Calculations on a regular Si-O bond near the Si4O5N2/Si(001) interface (1.4 Å into the amorphous Si4O5N2 from interface 1, total charge 0, reaction: among the atoms of Si-O + HF, a step that breaks F-H and forms Si-F and O-H) with RPBE (remark: one path at one site in one model; not checked against measurements) yield a reaction energy (final less initial state) of 1.03 eV.
Calculations on a C atom (in a molecule with no bond to the surface; bonded to 2 O and C) of intact adsorbed tBuCOOH on α-cristobalite SiO2(101) with 2.4 OSiMe3 and 2.4 OH per nm² (coverage 0.61 per nm²) with PBEsol ΔSCF on r2SCAN+rVV10 geometries (remark: its lab check passed, but had no case like this; one of several forms of this termination; at best metastable, as a reacted form is lower) yield a core-level C 1s binding energy (from the vacuum level of the adsorbate-free surface, calibrated to one measured line) of 293.58 eV.
Calculations on a shorted capacitor of wurtzite Al0.67Sc0.33N (0001) between Mo(110) electrodes (8 cation planes thick, ordered alloy with zigzag chains of the rarer cation, bcc Mo strained to fit the film, abrupt single-domain model, with 1/3 N removed for each outermost cation at its top interface, polarized away from the top interface, planes counted from the interface that the polarization points away from) with r2SCAN+rVV10 (remark: not checked against measurements) yield a mean cation Bader charge in cation plane 7 of 2.22 e and a mean cation Bader charge in cation plane 8 of 2.03 e.
With rev-vdW-DF2, we obtain for SiH3Cl* → SiH2Cl* + H* on Si-terminated C54-TiSi2(111) with preadsorbed CH3 at 10.3 nm⁻² (1.36 nm² cell) (remark: this method missed its lab check on clean surfaces' barriers; the surface itself rearranges; the layer rearranges into a lower form than its reference; the layer has a lower arrangement that the search missed; counts from the reactant's rearranged layer; the top may be too high, as its layer is in a higher form than the reactant's; may include a further rebuilding of the surface; the barrier may be too low, as DFT didn't follow the whole path) an activation barrier from the adsorbed reactant of 1.90 eV.
With r2SCAN+rVV10//rev-vdW-DF2, we obtain for IrCl3* scission to IrCl2* + Cl* on Si-terminated IrSi (011) (axis convention b < a < c) precovered by 12.7 H nm⁻² (1.57 nm² cell) (remark: the same calculation in rev-vdW-DF2 missed its lab check on clean surfaces' barriers; it may split as it lands; the barrier may be too high, as the path starts above the reactants' lowest state; no saddle, and the path may rise further) an energy of the proposed path's top above the adsorbed reactant of 1.00 eV.
Calculations on the Sn_{Ge}–V_{Si} center in zincblende SiGe (an ordered alloy, charge +1, spin 1/2, about Cs symmetry, nucleus: Si with 3 Ge at 2.39 to 2.44 Å and 1 Sn at 2.71 Å, 4.37 Å from the atom with the most spin, mean of 2 alike) with PBEsol on HSE06 geometries (remark: sensitive to the k-mesh) yield a net spin on the atom (in its Voronoi cell) of 0.012 electrons.
With PBEsol ΔSCF on r2SCAN+rVV10 geometries, we obtain for a Sn atom (bonded to 3 Cl, and to 2 O of the surface) of intact adsorbed SnCl4 on bare, unpassivated (0001) surface of the α polymorph of Al2O3 (coverage 0.73 per nm²) (remark: its lab check passed, but had no case like this; partly dissociated, with a bond stretched by over 18%; its calibration, in a metal, may not carry over; at best metastable, as a reacted form is lower; less sure, as electrons probably drifted into a level that the hole pulls down) a core-level Sn 3d5/2 binding energy (from the vacuum level of the adsorbate-free surface, calibrated to one measured line) of 492.39 eV.
With r2SCAN+rVV10, we obtain for the reaction WF5* → WF4* + F* (further dissociation; following WF6 → WF5* + F*; the grafted W is bonded to one O of the surface) on clean ZnO(10-10) surface (wurtzite, B4) (1.34 nm² cell) (remark: not checked against measurements) an activation barrier (from an intermediate) of 0.61 eV and a reverse barrier (from an intermediate) of 0.54 eV.
With HISS, we obtain for a vanadium dopant on a Ga site in cubic gallium(III) phosphide (net spin 2 μB at charge 0 and 3 μB at charge -1) a mass-weighted displacement ΔQ between the charge states (0/-1) of 1.88 amu^½ Å and a largest displacement of an atom between the charge states (0/-1) of 0.18 Å.
Calculations on Mg on Si's site next to Ti on Si's site in beta-Si3N4 (space group P63/m) (net spin 0 μB at charge -2 and 1 μB at charge -3) with DD-r2SCAN (remark: the pair isn't bound at some charges; such values missed their lab check) yield an emission width at 0 K (electron capture at charge -2) of 0.60 eV and an emission width at 0 K (hole capture at charge -3) of 0.61 eV.
Calculations on a Ga atom (bonded to 4 O; 3.41 Å from the defect) at an O vacancy with one H 2.7 Å away (charge -1; as H on metal; the missing O was bonded to 1 In, 1 Ga and 1 Zn; the metals nearest to the vacant site are In at 1.3 Å, Ga at 1.6 Å, Zn at 2.7 Å, In at 3.1 Å and Ga at 3.4 Å) in amorphous InGaZnO4 quenched at 270 K/ps with HSE06 on r2SCAN geometries (remark: such values missed their lab check; a learned potential made the glass; metals trap two of the electrons, and in HSE06 such forms are almost never as stable as charge +1) yield a quadrupole coupling C_Q of ⁷¹Ga of -13.0 MHz.
With GGA-PBEsol, we obtain for the band of the rock of CH3 bonded to C (mixed with the C-C stretch of CH3 bonded to C; the higher in wavenumber of 2 such; 2 modes per cell) at the reacting site after the step N-H* + Hf(NEtMe)4 → N-Hf(NEtMe)3* + HNEtMe on Si(100)-(2×1), with one NH2 and one H on each dimer, and every NH2 on the same side of the row (1.2 nm² cell) (remark: the product may have lower forms) a harmonic wavenumber (intensity-weighted mean) of 1041 cm-1.
Calculations on gaseous Co(acac)(CO) (name: (acetylacetonato)(carbonyl)cobalt) with ωB97M-V//ωB97X-D3(BJ) yield a Co 3d share of the orbital emptied by vertical ionization of 94 % and a root-mean-square radius of the orbital emptied by vertical ionization of 1.0 Å.
With r2SCAN molecular dynamics, we obtain for the recoil ejection of F from the surface of initially bare diamond(100), with symmetric dimers (2×1), then modified (added F: 15.8 per nm²) (kick along the outward normal to the F atom, which has 1 F-C bond to the surface and is outermost, 1.01 nm² cell at 0 K, one trajectory after a recoil of 5.482 eV) a magnetic moment within the F's atomic spheres (at 7.74 fs) of 0.00 μB, a magnetic moment within the F's atomic spheres (at 18.48 fs) of 0.00 μB, a magnetic moment within the F's atomic spheres (at 36.38 fs) of 0.64 μB, a magnetic moment within the F's atomic spheres (at 59.78 fs) of 0.72 μB and a magnetic moment within the F's atomic spheres (at 88.37 fs) of 0.74 μB.
With r2SCAN on r2SCAN+rVV10 geometries, we obtain for a surface Al atom (bonded to 3 N and F; 1.8 Å below the adsorbate-free surface's top heavy atom; one of 2 alike) beside reacted HBr (split into Br (on Al) and H (on F)) on AlN(0001) slab with three F adatoms per four first-layer Al atoms (coverage 1.00 per nm²) (remark: the slab has an unscreened polarization field; other products may be lower) a Bader charge of Al (ground state) of 2.42 e, a Bader charge of Al (with the core hole, counting its charge) of 2.66 e and a range of the initial-state Al 2p3/2 shifts over the like atoms (highest less lowest) of 0.07 eV.
Calculations on Zn2SnO4 (P4122) with substitutional In_Zn on 3.12% of Zn sites, 7.7×10²⁰ /cm³ (periodic array of neutral dopants, site beside 6 O, at the undoped r2SCAN lattice, site symmetry 2, no spin-orbit coupling) with r²SCAN (remark: the same calculation in HSE06 missed its lab check; another form is close in energy, and other methods may prefer it) yield a Fermi level above the valence band edge of 2.927 eV, a rise of the absorption edge of 0.917 eV, an optical effective mass of the electrons of 0.398 m_e and a unscreened plasma energy of 1.63 eV.